{"formula": "Mn2S6SnTl2", "sg": "C2/m", "xc": "r2SCAN", "nearest-neighbour Mn–S distance [Å]": 2.44, "nearest-neighbour Sn–S distance [Å]": 2.54, "nearest-neighbour Tl–S distance [Å]": 3.16}
{"formula": "BaCl8Fe2K", "sg": "P-1", "xc": "r²SCAN+U+rVV10", "nearest-neighbour Fe–Cl distance [Å]": 2.25, "nearest-neighbour K–Cl distance [Å]": 3.14, "nearest-neighbour Ba–Cl distance [Å]": 3.15}
{"formula": "NiSc5Zn4", "sg": "P4/mmm", "xc": "r2SCAN", "nearest-neighbour Sc–Ni distance [Å]": 2.77, "nearest-neighbour Sc–Zn distance [Å]": 2.87}
{"formula": "CsCu4Se3", "sg": "P4/mmm", "xc": "r2SCAN", "nearest-neighbour Cu–Se distance [Å]": 2.42, "nearest-neighbour Cs–Se distance [Å]": 3.67}